{"formula": "ZrNb2Mo3", "sg": "P4/mmm", "case": "on the lattice of TiNb2Mo3", "xc": "r²SCAN+SOC", "density of states within about 0.2 eV of the Fermi energy [states/eV per atom]": 0.896}
{"formula": "SnCdO3", "sg": "R3c", "observed": "SnCdO3 (phase not stated): bulk modulus = 185 GPa", "xc": "GGA-PBEsol", "B0 [GPa]": 164}